Computed values

DFT (r2SCAN) predicts that NdU<sub>2</sub>Ni<sub>9</sub> (space group No. 166) has a current spin polarization P (majority minus minority) of 0.00 %, a smallest principal plasma frequency of 1.55 eV, a plasma frequency maximized over polarization directions of 1.84 eV, a resistivity–MFP product of 27.1 10⁻¹⁶ Ω m², a ρλ along the best axis of 22.0 10⁻¹⁶ Ω m² and a ρλ along the worst axis of 30.7 10⁻¹⁶ Ω m².